Computed values

Pt2Pd3Sr [Cmmm]
functional: DFT (PBEsol)
formation energy: -0.43 eV per atom

Pt3Mg2O8 [R-3m]
functional: SevenNet-l3i5 (machine-learned potential)
formation energy: -1.16 eV per atom

Ti2ZrHf2N5 [C2/m]
functional: r2SCAN+SOC
remark: doubtful: it includes the strain energy of another functional's geometry
formation energy: -1.89 eV per atom

NbSrO3 [P4/mbm]
functional: DFT (PBE)
remark: doubtful: it includes the strain energy of another functional's geometry
formation energy: -2.78 eV per atom

Ru2Ni3Si10 [Immm]
functional: DFT-LDA
formation energy: -0.44 eV per atom

cadmium gallate [R3m]
functional: DFT (PBEsol)
formation energy: -1.66 eV per atom
measured: CdGa2O4 (Fd-3m): formation enthalpy -324.1 kcal/mol (298 K)

Tl3AsSeS2 [Cm]
functional: DFT (PBEsol)
formation energy: -0.28 eV per atom

PdTiSi2 [Pmn21]
functional: rSCAN
remark: doubtful: it includes the strain energy of another functional's geometry
formation energy: -0.49 eV per atom